When Sr2Pd2Si3Ge3 in C2 is calculated with TPSS (remark: doubtful: it includes the strain energy of another functional's geometry), the energy relative to the composition-weighted average of SrPdSi3 and SrPdGe3 in their I4mm forms is 7.193 meV/atom.